Relaxed structures from a DFT study of Fe on Ga's site at the As core of the Frank partial of vacancy type in GaAs (F-43m)

They can include metastable forms and reference structures, such as a clean host or a free molecule. Learned potentials proposed many of the starting structures, and made any amorphous part.

The defect in the dipole's cell (As308FeGa307, charge -2, net moment 3 μB), relaxed in r2SCAN:
616
Lattice="21.3215 -21.2769 -1.8854 20.0624 21.2769 1.9412 0 0 16.0337" pbc="T T T"
As 23.978 -11.878 0.049
Ga 26.302 -11.045 0.027
As 26.298 -8.583 0.032
Ga 28.546 -7.609 0.008
As 33.072 -7.453 0.034
Ga 7.862 -6.637 0.042
As 28.524 -5.201 0.023
Ga 24.01 -4.54 0.04
As 7.907 -4.173 0.031
Ga 30.57 -3.867 0.034
Ga 10.27 -3.607 -0.04
Ga 3.35 -2.961 0.029
As 24.077 -2.106 0.038
Ga 29.533 -1.697 0.042
Ga 26.35 -1.24 0.023
As 3.489 -0.479 0.04
As 37.711 -0.352 0.049
As 19.106 -18.341 0.09
Ga 21.495 -17.581 0.091
As 21.589 -15.117 0.072
Ga 23.953 -14.344 0.058
Ga 16.947 -14.099 0.076
As 17.003 -11.633 0.069
Ga 19.35 -10.947 0.063
Ga 12.429 -10.402 0.075
As 19.38 -8.497 0.06
As 12.444 -7.949 0.085
Ga 21.704 -7.754 0.051
Ga 14.81 -7.382 0.056
Ga 35.271 -6.259 0.053
As 21.708 -5.309 0.051
As 14.839 -4.95 0.056
Ga 17.185 -4.32 0.062
As 35.284 -3.732 0.051
Ga 37.638 -2.849 0.056
As 17.227 -1.901 0.082
Ga 19.541 -1.169 0.064
Ga 12.641 -0.538 0.077
As 12.53 1.824 0.829
Ga 9.523 7.538 1.748
As 7.393 6.158 1.932
As 14.09 7.672 1.933
As 9.548 10.012 1.871
Ga 11.684 11.333 1.911
Ga 27.486 -14.307 2.021
As 27.486 -11.799 2.036
Ga 29.699 -10.63 2.006
As 29.768 -8.164 2.03
Ga 25.159 -7.764 2.04
Ga 31.894 -6.783 2.042
As 25.156 -5.311 2.042
Ga 27.42 -4.381 2.027
As 31.899 -4.274 2.038
As 4.497 -3.844 2.032
Ga 6.884 -3.172 2.039
Ga 34.056 -2.934 2.048
As 27.722 -1.95 2.031
As 13.679 -1.685 2.046
Ga 22.973 -1.249 2.046
As 7.152 -0.673 2.026
As 34.069 -0.301 2.041
Ga 4.808 0.309 2.02
Ga 31.878 0.998 2.032
As 22.983 1.179 2.043
Ga 25.297 1.944 2.033
As 4.979 2.808 2.007
As 32.158 3.48 2.021
Ga 7.412 3.569 1.978
Ga 34.541 4.034 2.023
As 25.301 4.354 2.023
As 18.526 4.528 2.04
Ga 27.647 4.92 2.02
Ga 20.816 5.302 2.024
As 34.652 6.521 2.012
As 27.724 7.355 2.005
As 20.843 7.742 1.995
Ga 30.102 7.863 2.008
Ga 23.157 8.476 1.998
Ga 16.331 8.584 1.971
As 30.123 10.319 1.999
As 23.186 10.92 1.983
As 16.308 11.028 1.954
Ga 25.525 11.601 1.989
Ga 18.609 11.866 1.967
As 25.56 14.048 1.977
As 18.635 14.322 1.956
Ga 20.974 15.102 1.967
As 21.042 17.561 1.958
As 22.682 -18.408 2.1
Ga 17.938 -17.489 2.093
As 25.132 -15.153 2.065
As 18.066 -15.009 2.08
Ga 20.43 -14.277 2.077
As 20.485 -11.813 2.067
As 13.547 -11.334 2.069
Ga 22.825 -11.046 2.055
Ga 15.899 -10.712 2.072
As 22.847 -8.587 2.053
As 15.921 -8.262 2.07
As 8.957 -7.568 2.053
Ga 18.269 -7.618 2.064
Ga 11.307 -6.96 2.058
As 18.29 -5.182 2.066
As 11.318 -4.481 2.058
Ga 20.605 -4.453 2.057
Ga 13.721 -4.084 2.052
As 20.67 -2.016 2.057
Ga 16.058 -1.059 2.067
Ga 38.952 0.456 2.051
As 16.219 1.333 2.067
Ga 18.493 2.098 2.052
Ga 13.955 5.281 2.167
As 11.542 4.813 2.597
As 12.712 1.535 3.365
As 10.845 6.936 3.695
Ga 12.904 8.299 3.92
As 12.893 10.729 3.929
As 15.148 14.255 3.946
As 17.503 17.601 3.949
As 19.967 20.876 3.948
Ga 26.291 -11.045 4.043
As 26.291 -8.582 4.046
As 12.446 -7.935 4.041
Ga 28.524 -7.58 4.028
As 33.075 -7.462 4.047
As 28.512 -5.181 4.038
Ga 24.012 -4.543 4.049
Ga 30.568 -3.863 4.04
Ga 3.351 -2.961 4.029
Ga 29.529 -1.695 4.024
Ga 26.351 -1.251 4.048
Ga 19.539 -1.163 4.049
As 3.495 -0.479 4.001
Ga 1.161 0.396 3.995
As 30.547 0.497 4.041
Ga 35.36 0.517 4.037
As 26.396 1.137 4.046
Ga 21.848 2.018 4.044
Ga 15.012 2.122 4.013
As 8.565 2.614 4.045
As 35.618 3.051 4.032
Ga 3.758 3.645 3.988
As 28.736 4.108 4.043
As 21.911 4.452 4.035
Ga 31.123 4.478 4.038
Ga 24.219 5.187 4.042
As 31.209 6.937 4.017
Ga 33.574 7.483 4.019
As 24.271 7.618 4.002
As 17.439 7.781 3.993
Ga 26.611 8.272 3.988
Ga 19.733 8.584 4.002
As 26.642 10.706 3.987
As 19.747 11.034 3.978
Ga 29.015 11.251 3.999
Ga 15.131 11.777 3.956
Ga 22.072 11.793 3.985
As 22.117 14.249 3.974
Ga 24.469 14.964 3.983
Ga 17.464 15.131 3.958
Ga 19.87 18.399 3.957
As 19.107 -18.341 4.101
Ga 21.497 -17.584 4.104
As 21.589 -15.119 4.084
Ga 23.951 -14.346 4.073
Ga 16.947 -14.104 4.082
As 23.971 -11.879 4.062
As 17.003 -11.638 4.073
Ga 19.351 -10.948 4.071
Ga 12.435 -10.388 4.058
As 19.381 -8.498 4.067
Ga 21.707 -7.756 4.059
Ga 14.808 -7.358 4.076
Ga 7.858 -6.638 4.059
Ga 35.273 -6.26 4.06
As 21.71 -5.312 4.058
As 14.828 -4.921 4.078
Ga 17.18 -4.315 4.068
As 7.899 -4.171 4.062
As 35.284 -3.732 4.05
Ga 37.638 -2.848 4.064
As 24.075 -2.109 4.052
As 17.225 -1.896 4.052
Ga 12.684 -0.756 4.108
As 37.71 -0.351 4.053
Ga 8.243 0.115 4.136
As 19.546 1.268 4.08
As 15.174 4.512 4.096
Ga 17.431 5.347 4.05
Ga 10.266 -3.637 4.16
Ga 11.04 3.142 4.281
As 10.342 -1.226 4.791
Ga 28.615 1.813 4.799
Ga 9.565 7.344 5.802
As 9.597 9.89 5.842
As 7.358 6.146 5.904
As 13.997 7.529 5.948
Ga 11.685 11.319 5.931
As 27.497 -11.808 6.041
Ga 29.723 -10.663 5.969
As 29.776 -8.185 6.011
Ga 31.893 -6.778 6.044
Ga 27.421 -4.377 6.048
As 31.897 -4.267 6.047
As 4.469 -3.852 6.04
As 27.741 -1.947 6.048
As 34.131 -0.333 6.049
Ga 4.669 0.334 6.027
Ga 31.94 0.877 6.041
As 22.936 1.169 6.046
Ga 25.221 1.905 6.037
As 4.953 2.818 5.997
As 32.155 3.415 6.03
Ga 7.383 3.596 6.013
Ga 34.527 4.025 6.034
As 25.341 4.336 6.027
Ga 27.671 5.053 6.025
Ga 20.81 5.291 6.044
As 34.651 6.513 6.025
As 27.71 7.452 6.012
As 20.859 7.734 6.001
Ga 30.105 7.884 6.015
Ga 16.249 8.516 5.987
Ga 23.169 8.478 6.005
As 30.131 10.337 6.006
As 23.189 10.92 5.991
As 16.283 10.982 5.966
Ga 25.532 11.583 5.997
Ga 18.589 11.843 5.978
As 25.562 14.035 5.99
As 18.626 14.307 5.966
Ga 20.967 15.095 5.973
As 21.04 17.558 5.963
As 22.691 -18.406 6.113
Ga 17.936 -17.487 6.101
As 25.145 -15.152 6.078
As 18.064 -15.007 6.089
Ga 20.428 -14.275 6.086
Ga 27.508 -14.318 6.054
As 20.483 -11.811 6.077
As 13.536 -11.313 6.075
Ga 22.823 -11.044 6.068
Ga 15.897 -10.724 6.075
As 22.846 -8.584 6.064
As 15.921 -8.279 6.069
Ga 25.158 -7.761 6.053
As 8.972 -7.575 6.061
Ga 18.266 -7.623 6.07
Ga 11.356 -7.085 6.073
As 25.157 -5.308 6.054
As 18.284 -5.188 6.069
As 11.402 -4.659 6.076
Ga 20.599 -4.459 6.061
Ga 13.736 -3.999 6.087
Ga 6.837 -3.163 6.06
Ga 34.072 -2.951 6.056
As 20.64 -2.024 6.061
As 13.839 -1.557 6.116
Ga 22.947 -1.259 6.052
Ga 16.188 -1.027 6.078
As 6.926 -0.64 6.08
Ga 38.959 0.454 6.059
As 16.046 1.375 6.117
Ga 18.378 2.111 6.072
As 18.512 4.537 6.072
Ga 13.895 5.076 6.081
As 12.118 3.426 6.419
As 10.374 -1.185 7.338
Ga 28.614 1.815 7.275
As 10.706 6.881 7.859
Ga 12.831 8.21 7.943
As 12.876 10.671 7.94
Ga 28.548 -7.611 8.035
As 28.526 -5.202 8.043
As 7.913 -4.17 8.048
Ga 10.277 -3.606 7.982
Ga 3.353 -2.957 8.045
Ga 26.346 -1.242 8.038
Ga 8.329 0.212 7.971
Ga 1.161 0.397 8.033
As 30.544 0.498 8.038
As 26.394 1.144 8.032
As 19.56 1.259 8.048
As 8.593 2.826 8.039
As 35.618 3.048 8.038
Ga 3.774 3.647 8.004
As 28.734 4.115 8.012
As 21.926 4.449 8.041
Ga 31.122 4.479 8.018
Ga 24.229 5.186 8.016
As 31.209 6.939 8.017
Ga 33.57 7.497 8.023
As 24.271 7.617 8.014
As 17.45 7.781 7.987
Ga 26.61 8.269 8.033
Ga 19.741 8.583 7.995
As 26.639 10.703 8.012
As 19.749 11.031 7.983
Ga 29.01 11.248 8.01
Ga 15.108 11.761 7.961
Ga 22.072 11.791 7.991
As 15.142 14.248 7.954
As 22.11 14.245 7.981
Ga 24.459 14.957 7.987
Ga 17.46 15.13 7.965
As 17.505 17.602 7.957
Ga 19.876 18.403 7.966
As 19.991 20.881 7.955
As 19.106 -18.34 8.107
Ga 21.495 -17.58 8.11
As 21.591 -15.116 8.09
Ga 23.955 -14.342 8.083
Ga 16.948 -14.097 8.092
As 23.979 -11.877 8.07
As 17.002 -11.631 8.084
Ga 26.303 -11.046 8.055
Ga 19.35 -10.946 8.08
Ga 12.428 -10.4 8.092
As 26.3 -8.584 8.054
As 19.379 -8.495 8.076
As 12.443 -7.947 8.102
Ga 21.703 -7.754 8.068
As 33.071 -7.454 8.053
Ga 14.811 -7.384 8.069
Ga 7.864 -6.636 8.059
Ga 35.271 -6.26 8.072
As 21.706 -5.308 8.067
As 14.84 -4.954 8.066
Ga 24.007 -4.54 8.056
Ga 17.185 -4.323 8.077
Ga 30.571 -3.864 8.054
As 35.284 -3.732 8.068
Ga 37.638 -2.849 8.073
As 24.072 -2.106 8.053
As 17.23 -1.905 8.098
Ga 29.531 -1.697 8.058
Ga 19.543 -1.171 8.08
Ga 12.694 -0.599 8.096
As 3.494 -0.473 8.056
As 37.711 -0.352 8.065
Ga 35.361 0.515 8.062
Ga 21.859 2.014 8.053
As 15.119 4.522 8.118
Ga 17.39 5.35 8.081
Ga 14.956 2.118 8.223
Ga 10.721 4.381 8.159
As 12.606 1.728 8.866
Ga 9.488 7.562 9.835
As 14.092 7.658 9.946
As 9.539 10.023 9.904
Ga 11.687 11.333 9.937
Ga 27.418 -4.38 10.043
As 4.5 -3.841 10.048
As 27.72 -1.948 10.045
As 7.154 -0.665 10.04
Ga 4.806 0.311 10.04
Ga 31.878 0.998 10.048
Ga 25.296 1.945 10.049
As 4.969 2.812 10.026
As 32.158 3.479 10.038
Ga 7.385 3.596 10.034
Ga 34.541 4.034 10.04
As 25.301 4.354 10.042
Ga 27.647 4.92 10.038
Ga 20.828 5.302 10.043
As 7.37 6.174 9.964
As 34.653 6.522 10.028
As 27.724 7.355 10.022
As 20.848 7.742 10.012
Ga 30.102 7.863 10.024
Ga 23.16 8.478 10.015
Ga 16.334 8.583 9.984
As 30.124 10.319 10.015
As 23.188 10.922 10
As 16.307 11.027 9.969
Ga 25.527 11.603 10.005
Ga 18.61 11.865 9.983
As 25.562 14.05 9.994
As 18.636 14.322 9.973
Ga 20.975 15.104 9.983
As 21.044 17.563 9.975
As 22.68 -18.408 10.118
Ga 17.938 -17.488 10.11
As 25.135 -15.154 10.091
As 18.065 -15.008 10.097
Ga 20.43 -14.276 10.095
Ga 27.49 -14.309 10.077
As 20.484 -11.812 10.084
As 27.489 -11.801 10.066
As 13.547 -11.334 10.086
Ga 22.824 -11.045 10.075
Ga 15.899 -10.711 10.088
Ga 29.707 -10.641 10.057
As 22.845 -8.586 10.07
As 15.92 -8.261 10.087
As 29.77 -8.172 10.056
Ga 25.158 -7.763 10.058
As 8.957 -7.57 10.069
Ga 18.268 -7.618 10.082
Ga 11.306 -6.961 10.078
Ga 31.896 -6.787 10.065
As 25.155 -5.31 10.058
As 18.288 -5.181 10.084
As 11.32 -4.482 10.082
Ga 20.604 -4.452 10.074
As 31.9 -4.278 10.057
Ga 13.729 -4.113 10.076
Ga 6.887 -3.169 10.053
Ga 34.056 -2.936 10.066
As 20.667 -2.015 10.077
As 13.698 -1.722 10.081
Ga 22.971 -1.248 10.064
Ga 16.071 -1.072 10.093
As 34.069 -0.302 10.058
Ga 38.951 0.455 10.067
As 22.983 1.179 10.061
As 16.251 1.319 10.106
Ga 18.516 2.093 10.075
As 18.544 4.524 10.059
Ga 13.996 5.262 10.14
As 11.578 4.744 10.537
As 12.747 1.485 11.381
As 10.858 6.865 11.71
Ga 12.897 8.274 11.934
As 12.892 10.711 11.946
Ga 28.522 -7.577 12.047
Ga 3.349 -2.963 12.043
Ga 29.53 -1.695 12.037
As 3.487 -0.481 12.014
Ga 1.156 0.395 12.012
Ga 15.027 2.121 12.039
As 35.618 3.051 12.048
Ga 3.756 3.643 12.016
As 31.209 6.937 12.034
Ga 33.574 7.483 12.035
As 24.271 7.618 12.02
As 17.44 7.782 12.007
Ga 26.611 8.271 12.005
Ga 19.733 8.585 12.016
As 26.641 10.705 12.004
As 19.748 11.034 11.994
Ga 29.014 11.25 12.015
Ga 15.127 11.771 11.973
Ga 22.073 11.794 12.001
As 15.148 14.251 11.963
As 22.117 14.251 11.99
Ga 24.47 14.965 11.999
Ga 17.463 15.13 11.974
As 17.503 17.6 11.965
Ga 19.869 18.399 11.974
As 19.965 20.876 11.963
As 19.107 -18.342 12.118
Ga 21.497 -17.584 12.123
As 21.587 -15.12 12.102
Ga 23.95 -14.348 12.095
Ga 16.946 -14.103 12.098
As 23.97 -11.88 12.081
As 17.002 -11.637 12.09
Ga 26.289 -11.045 12.067
Ga 19.35 -10.948 12.088
Ga 12.435 -10.39 12.075
As 26.289 -8.581 12.064
As 19.38 -8.498 12.084
As 12.447 -7.937 12.059
Ga 21.705 -7.755 12.076
As 33.079 -7.472 12.065
Ga 14.81 -7.364 12.099
Ga 7.857 -6.641 12.075
Ga 35.273 -6.264 12.077
As 21.71 -5.31 12.076
As 28.51 -5.179 12.054
As 14.831 -4.928 12.109
Ga 24.011 -4.541 12.065
Ga 17.181 -4.317 12.091
As 7.896 -4.174 12.077
Ga 30.568 -3.865 12.057
As 35.284 -3.735 12.067
Ga 37.638 -2.849 12.08
As 24.077 -2.108 12.069
As 17.227 -1.898 12.085
Ga 19.539 -1.163 12.073
Ga 26.352 -1.247 12.062
Ga 12.695 -0.79 12.142
As 37.71 -0.351 12.069
As 30.546 0.497 12.057
Ga 35.36 0.517 12.053
As 26.395 1.139 12.063
As 19.552 1.267 12.109
Ga 21.853 2.017 12.067
As 8.56 2.598 12.057
As 28.736 4.109 12.061
As 15.177 4.513 12.098
As 21.911 4.452 12.058
Ga 31.123 4.478 12.055
Ga 24.219 5.187 12.061
Ga 17.434 5.348 12.059
Ga 10.262 -3.64 12.187
Ga 8.23 0.105 12.159
Ga 11.046 3.072 12.235
As 10.337 -1.226 12.824
Ga 28.615 1.814 12.816
As 7.384 6.116 13.939
Ga 9.625 7.269 13.89
As 9.622 9.846 13.871
Ga 29.732 -10.67 13.977
As 29.778 -8.189 14.023
Ga 4.657 0.328 14.041
As 4.959 2.807 14.013
As 32.156 3.415 14.047
As 25.34 4.336 14.047
Ga 27.671 5.054 14.042
As 34.65 6.513 14.042
As 14.002 7.541 13.966
As 27.71 7.453 14.03
As 20.855 7.734 14.018
Ga 30.105 7.884 14.032
Ga 16.247 8.522 14.001
Ga 23.166 8.477 14.022
As 30.131 10.336 14.023
As 23.187 10.918 14.008
As 16.284 10.986 13.982
Ga 11.686 11.304 13.954
Ga 25.53 11.581 14.014
Ga 18.589 11.845 13.994
As 25.56 14.033 14.006
As 18.626 14.308 13.982
Ga 20.966 15.095 13.99
As 21.039 17.557 13.979
As 22.693 -18.408 14.13
Ga 17.935 -17.488 14.118
As 25.15 -15.157 14.094
As 18.062 -15.007 14.106
Ga 20.425 -14.276 14.102
Ga 27.519 -14.33 14.069
As 20.481 -11.811 14.093
As 27.502 -11.815 14.055
As 13.537 -11.315 14.092
Ga 22.82 -11.043 14.084
Ga 15.897 -10.725 14.094
As 22.845 -8.584 14.08
As 15.922 -8.281 14.091
Ga 25.156 -7.759 14.069
As 8.97 -7.577 14.078
Ga 18.267 -7.624 14.089
Ga 11.355 -7.088 14.09
Ga 31.893 -6.782 14.057
As 25.156 -5.306 14.07
As 18.286 -5.189 14.091
As 11.403 -4.663 14.096
Ga 20.6 -4.459 14.08
Ga 27.419 -4.374 14.063
As 31.898 -4.269 14.062
Ga 13.734 -3.997 14.115
As 4.461 -3.86 14.056
Ga 6.826 -3.175 14.074
Ga 34.071 -2.951 14.072
As 20.642 -2.024 14.082
As 27.741 -1.945 14.063
Ga 22.951 -1.259 14.071
Ga 16.177 -1.019 14.103
As 6.904 -0.66 14.09
As 34.132 -0.333 14.066
Ga 38.958 0.453 14.076
Ga 31.94 0.876 14.058
As 22.938 1.168 14.068
As 16.036 1.385 14.149
Ga 25.222 1.906 14.057
Ga 18.372 2.114 14.096
Ga 7.406 3.559 14.064
Ga 34.527 4.025 14.051
As 18.497 4.54 14.093
Ga 13.895 5.089 14.074
Ga 20.799 5.291 14.063
As 13.828 -1.551 14.163
As 12.023 3.582 14.347
Ga 28.616 1.816 15.292
As 10.34 -1.183 15.356
As 10.809 6.708 15.905
Ga 8.27 0.225 15.979
Ga 1.159 0.396 16.05
As 8.643 2.743 16.048
Ga 3.78 3.639 16.02
As 28.735 4.115 16.029
Ga 31.123 4.48 16.035
Ga 24.224 5.186 16.034
As 31.209 6.939 16.034
Ga 33.57 7.496 16.04
As 24.269 7.617 16.032
As 17.443 7.785 16.004
Ga 12.801 8.19 15.961
Ga 19.735 8.582 16.012
As 12.882 10.658 15.958
As 26.638 10.702 16.029
As 19.747 11.03 16
Ga 29.009 11.247 16.027
Ga 15.106 11.757 15.979
Ga 22.069 11.788 16.008
As 15.142 14.245 15.972
As 22.107 14.242 15.998
Ga 24.455 14.952 16.004
Ga 17.459 15.129 15.982
As 17.504 17.601 15.973
Ga 19.874 18.402 15.982
As 19.988 20.879 15.973
As 30.545 0.498 16.055
Ga 35.361 0.516 16.079
As 26.397 1.145 16.051
As 19.555 1.262 16.067
Ga 21.855 2.015 16.072
As 35.617 3.048 16.055
As 21.919 4.449 16.058
As 15.073 4.558 16.149
Ga 17.359 5.354 16.099
Ga 26.608 8.268 16.051
Ga 14.906 2.161 16.23
Fe 10.771 4.144 16.314
